compound  system  functional  remark  result
short-circuited Mo(110)/wurtzite Al0.67Sc0.33N(0001)/Mo(110) capacitor  8 cation planes thick, ordered alloy with zigzag chains of the rarer cation, at +1% biaxial strain, bcc Mo strained to fit the film, abrupt single-domain model  TASK on r2SCAN+rVV10 geometries  not checked against measurements  E_⊥ in the film (normal to the film plane, negative if opposing P) 2.0 MV/cm
ferroelectric Pca2_1 Hf0.5Zr0.5O2(001) film sandwiched between Mo(110) electrodes under short-circuit conditions  8 cation planes thick, ordered alloy, bcc Mo strained to fit the film, single domain, polarization counted from cubic fluorite, with In in place of all the outermost cations and 1/2 O removed for each outermost cation at its top interface, polarized toward the top interface  PBEsol on r2SCAN+rVV10 geometries  not checked against measurements; an interface reacted  E_⊥ in the film (normal to the film plane, negative if opposing P) 3.2 MV/cm
ferroelectric Pca2_1 ZrO2(111) film sandwiched between Co(0001) electrodes under short-circuit conditions  single-domain film of 6 cation planes, atomically sharp contacts to hcp cobalt strained to match it, polarization with respect to the cubic fluorite phase  LDA on r2SCAN+rVV10 geometries  not checked against measurements; an electrode reconstructed  E_⊥ in the film (normal to the film plane, negative if opposing P) 0.1 MV/cm
t-phase (P42/nmc) ZrO2(100) capacitor with shorted top and bottom Rh(110) electrodes  single-domain abrupt model, 8 cation planes, clamped to the polar phase's lattice, pseudocubic indices, fourfold axis in-plane along the polar phase's long axis, fcc Rh strained to the film  PBEsol on r2SCAN+rVV10 geometries  not checked against measurements  out-of-plane E-field magnitude inside the film 0.0 MV/cm